{"formula": "AlMe3 adsorbed on GaN(0001), with OH on three in four of the top Ga atoms and H2O on the rest", "case": "coverage 0.95 × 10¹⁴ cm⁻², molecular state", "xc": "r²SCAN+rVV10", "remark": "not checked against measurements; the slab has an unscreened polarization field; counts from the monomer, though the vapour can be largely dimers; the surface is metastable, as it has a lower form; at best metastable, as a reacted form is lower in r2SCAN+rVV10", "adsorption energy (negative if bound) [eV]": -1.35}
{"formula": "Ru(EtCp)2 adsorbed on Ru(0001) precovered with 5.0 H per nm²", "case": "simulation cell of 1.59 nm² in the surface plane", "xc": "RPBE//rev-vdW-DF2", "remark": "the same calculation in rev-vdW-DF2 missed its lab check on clean surfaces; the search may have missed a lower arrangement of the layer", "adsorption energy (negative if bound) [eV]": 0.60, "change in adsorption energy from the clean surface (positive if weaker) [eV]": 0.03}
{"formula": "SiHMe3 adsorbed on α-cristobalite SiO2(101) with 2.4 OSiMe3 and 2.4 OH per nm²", "case": "coverage 0.61 × 10¹⁴ cm⁻², molecular state", "xc": "RPBE-D3//r²SCAN+rVV10", "remark": "not checked against measurements; distant slab atoms move, so it may depend on the cell's size; one of several forms of this termination", "adsorption energy (negative if bound) [eV]": -0.41}
{"formula": "atomic Br adsorbed on Ir(111), with a quarter layer of O in fcc hollows (2×2)", "case": "coverage of 0.98 nm⁻²", "xc": "r²SCAN+rVV10", "remark": "not checked against measurements", "adsorption energy (negative if bound) [eV]": -2.80, "adsorption energy (against half a free Br2 molecule) [eV]": -1.63}
{"formula": "AlH3 adsorbed on Al-terminated RuAl(100)", "xc": "RPBE//rev-vdW-DF2", "remark": "the same calculation in rev-vdW-DF2 missed its lab check", "adsorption energy (negative if bound) [eV]": -2.03, "formation energy (against Al(s) and H2(g)) [eV]": -0.73}
{"formula": "RuCp2 adsorbed on bare Mo(110)", "case": "coverage 0.89 per nm², intact", "xc": "vdW-DF2", "remark": "the same calculation in r2SCAN+rVV10 missed its lab check; partly dissociated, with a bond stretched by over 18%", "adsorption energy (negative if bound) [eV]": -2.16}
{"formula": "SiH2(NEt2)2 adsorbed on amorphous HfO2 with 6.7 OH per nm²", "case": "coverage 0.42 × 10¹⁴ cm⁻², molecular state", "xc": "ωB97M-V//r²SCAN+rVV10", "remark": "not checked against measurements; one small patch, and a learned potential made the glass", "adsorption energy (negative if bound) [eV]": -1.44}
{"formula": "Cl2 adsorption on Si(100)-2×1 with a single Cl on each atom of every dimer", "case": "coverage 0.85 × 10¹⁴ cm⁻², molecular state", "xc": "ωB97M-V//r²SCAN+rVV10", "remark": "not checked against measurements; at best metastable, as a reacted form is lower in r2SCAN+rVV10", "adsorption energy (negative if bound) [eV]": -0.19}
{"formula": "SiCl4 adsorbed on hydroxylated hexagonal La2O3(0001) with 10.0 OH per nm²", "case": "coverage 0.83 × 10¹⁴ cm⁻², molecular state", "xc": "RPA+rSE@PBEsol//r²SCAN+rVV10", "remark": "not checked against measurements; one of several forms of this termination; the surface is metastable, as it has a lower form; at best metastable, as a reacted form is lower in r2SCAN+rVV10; a bond of the surface opens", "adsorption energy (negative if bound) [eV]": -2.38}
{"formula": "hexafluorobutadiene adsorbed on Ge(100)-(2×1), with one H on each dimer atom", "case": "coverage 0.78 × 10¹⁴ cm⁻², molecular state", "xc": "rev-vdW-DF2//r²SCAN+rVV10", "remark": "not checked against measurements; at best metastable, as a reacted form is lower in r2SCAN+rVV10", "adsorption energy (negative if bound) [eV]": -0.27}
{"formula": "AlH3(N(CH3)3) adsorbed on Al/Ni-terminated NiAl(110) precovered with 3.7 (Cp) per nm²", "case": "1.64 nm² cell", "xc": "RPBE//rev-vdW-DF2", "remark": "the same calculation in rev-vdW-DF2 missed its lab check on clean surfaces", "adsorption energy (negative if bound) [eV]": 0.54}
{"formula": "SiMe2(NMe2)2 adsorbed on bare anatase TiO2(101)", "case": "coverage 0.86 per nm², intact", "xc": "HSE06-D3//r²SCAN+rVV10", "remark": "not checked against measurements", "adsorption energy (negative if bound) [eV]": -1.68}
{"formula": "Al(C2H5)2Br adsorbate on γ-phase TiAl(110) with Al termination", "xc": "r²SCAN+rVV10//rev-vdW-DF2", "remark": "the same calculation in rev-vdW-DF2 missed its lab check; some starts fell apart, so it may be short-lived; the slab's lower magnetic state isn't used", "adsorption energy (negative if bound) [eV]": -1.69, "formation energy (against Al(s), HBr(g), CH4(g) and H2(g)) [eV]": 0.31}
{"formula": "SiH2Cl2(ads) on bare α-phase Al2O3(0001)", "case": "coverage 0.73 × 10¹⁴ cm⁻², molecular state", "xc": "RPA@PBEsol//r²SCAN+rVV10", "remark": "not checked against measurements; at best metastable, as a reacted form is lower in r2SCAN+rVV10", "adsorption energy (negative if bound) [eV]": -0.66}
{"formula": "TiCl4 adsorbed on a freestanding graphene sheet", "case": "coverage 0.77 × 10¹⁴ cm⁻², molecular state", "xc": "r²SCAN+rVV10", "remark": "not checked against measurements", "adsorption energy (negative if bound) [eV]": -0.40}
{"formula": "HNMe2 adsorbed on Si0.5Ge0.5(100)-(2×1), with one H on each dimer atom", "case": "coverage 0.82 × 10¹⁴ cm⁻², molecular state", "xc": "RPA@PBEsol//r²SCAN+rVV10", "remark": "not checked against measurements; one random arrangement of the alloy", "adsorption energy (negative if bound) [eV]": -0.25}
{"formula": "MoI3 on Si-terminated tetragonal MoSi2(112)", "xc": "optB88-vdW//rev-vdW-DF2", "remark": "the same calculation in rev-vdW-DF2 missed its lab check", "adsorption energy (negative if bound) [eV]": -5.39, "formation energy (against Mo(s), HI(g) and H2(g)) [eV]": -4.80}
{"formula": "SiMe3(NHSiMe3) adsorbed on bare monoclinic ZrO2(-111)", "case": "coverage 0.75 per nm², intact", "xc": "RPBE-D3//r²SCAN+rVV10", "remark": "not checked against measurements; at best metastable, as a reacted form is lower in r2SCAN+rVV10", "adsorption energy (negative if bound) [eV]": -1.19}
{"formula": "PF3* on the Mo/N-terminated β-Mo2N(001) surface", "xc": "r²SCAN+rVV10//rev-vdW-DF2", "remark": "the same calculation in rev-vdW-DF2 missed its lab check; some starts fell apart, so it may be short-lived", "adsorption energy (negative if bound) [eV]": -1.83, "formation energy (against HF(g), PH3(g) and H2(g)) [eV]": -3.23}
{"formula": "SiH2Cl2 adsorbate on the silicon-terminated (111) face of C54-structured TiSi2 already covered by 8.8 additional silicon atoms per square nanometer", "case": "simulation cell of 1.36 nm² in the surface plane", "xc": "optB88-vdW//rev-vdW-DF2", "remark": "the same calculation in rev-vdW-DF2 missed its lab check on clean surfaces", "adsorption energy (negative if bound) [eV]": -0.45}
{"formula": "SiCl4 on the hydroxylated (111) surface of cubic bixbyite Y2O3, 3.1 bridging OH nm⁻²", "case": "coverage 0.52 × 10¹⁴ cm⁻², molecular state", "xc": "RPA@PBEsol//r²SCAN+rVV10", "remark": "not checked against measurements; at best metastable, as a reacted form is lower in r2SCAN+rVV10", "adsorption energy (negative if bound) [eV]": -1.76}
{"formula": "H2 adsorbed on Rh(111) with an O precoverage of 9.9 nm⁻²", "case": "simulation cell of 1.01 nm² in the surface plane", "xc": "rev-vdW-DF2", "remark": "this method missed its lab check on clean surfaces; the search may have missed a lower arrangement of the layer", "adsorption energy (negative if bound) [eV]": -0.07}
{"formula": "Co2(CO)8 adsorbed on bare Cu(111)", "case": "coverage 1.14 per nm², intact", "xc": "rev-vdW-DF2", "remark": "the same calculation in r2SCAN+rVV10 missed its lab check; at best metastable, as a reacted form is lower in r2SCAN+rVV10", "adsorption energy (negative if bound) [eV]": -1.00}
{"formula": "CH3 adsorbed at the Ru/Si-terminated (110) face of CsCl-type RuSi", "xc": "r²SCAN+rVV10//rev-vdW-DF2", "remark": "the same calculation in rev-vdW-DF2 missed its lab check", "adsorption energy (negative if bound) [eV]": -1.68, "formation energy (against CH4(g) and H2(g)) [eV]": 0.66}
{"formula": "AlHCl2(ads) on CoAl(110) with Al/Co termination", "xc": "r²SCAN+rVV10//rev-vdW-DF2", "remark": "the same calculation in rev-vdW-DF2 missed its lab check; the slab's lower magnetic state isn't used", "adsorption energy (negative if bound) [eV]": -3.05, "formation energy (against Al(s), HCl(g) and H2(g)) [eV]": -4.73}
{"formula": "SiH3Cl* on Si-terminated CoSi2(111)", "xc": "rev-vdW-DF2", "remark": "this method missed its lab check", "adsorption energy (negative if bound) [eV]": -0.29, "formation energy (against SiH4(g), HCl(g) and H2(g)) [eV]": -1.05}
{"formula": "PH3 on a (2×1)-O overlayer at threefold hollows on W(110), θ_O = 1/2 ML", "case": "coverage 0.88 × 10¹⁴ cm⁻², molecular state", "xc": "r²SCAN+rVV10", "remark": "not checked against measurements; at best metastable, as a reacted form is lower in r2SCAN+rVV10", "adsorption energy (negative if bound) [eV]": -1.22}
{"formula": "H2O on the fully C–H terminated 4H-SiC(000-1) surface", "case": "coverage 1.02 × 10¹⁴ cm⁻², molecular state", "xc": "HSE06-D3//r²SCAN+rVV10", "remark": "not checked against measurements", "adsorption energy (negative if bound) [eV]": -0.16}
{"formula": "N2H4 on hydroxylated wz-ZnO(10-10) (3.0 terminal OH, 3.0 bridging OH, 3.0 H2O per nm²)", "case": "coverage 0.75 × 10¹⁴ cm⁻², molecular state", "xc": "RPBE-D3//r²SCAN+rVV10", "remark": "not checked against measurements", "adsorption energy (negative if bound) [eV]": -0.71}
{"formula": "Hf(NMe2)4 adsorbed on bare β-Ga2O3(010)", "case": "coverage 0.73 × 10¹⁴ cm⁻², molecular state", "xc": "r²SCAN+rVV10", "remark": "not checked against measurements; partly dissociated, with a bond stretched by over 18%; the surface is metastable, as it has a lower form; a bond of the surface opens", "adsorption energy (negative if bound) [eV]": -5.63}
{"formula": "adsorbed CHF3 on an isolated S-deficient MoS2 monolayer, one out of every 16 upper-face S atoms being absent", "case": "coverage 0.72 × 10¹⁴ cm⁻², molecular state", "xc": "ωB97M-V//r²SCAN+rVV10", "remark": "not checked against measurements", "adsorption energy (negative if bound) [eV]": -0.25}
{"formula": "ClF3 adsorbed on bare bixbyite In2O3(111)", "case": "coverage 0.56 per nm², intact", "xc": "r²SCAN+rVV10", "remark": "not checked against measurements; partly dissociated, with a bond stretched by over 18%; at best metastable, as a reacted form is lower in r2SCAN+rVV10", "adsorption energy (negative if bound) [eV]": -1.75}